First-principles data

Calculations on Si2SO3 [C2] with AM05 (remark: doubtful: it includes the strain energy of another functional's geometry) yield an alloy formation enthalpy from the I$\bar{4}$2d parent compounds SiS$_2$ and SiO$_2$ of 62.96 meV atom⁻¹.